First-principles data

Calculations on Ni2SbSn2 (space group P21/m) with DFT-r2SCAN yield a 450 nm reflectance of 57 %, a 550 nm reflectance of 61 %, a 633 nm reflectance of 66 % and a 650 nm reflectance of 66 %.